DFT results

## rhombohedral HfZrCTe in R3m
r2SCAN results
Fermi-level density of states g(E_F) in the presence of SOC: 0.16 per eV per atom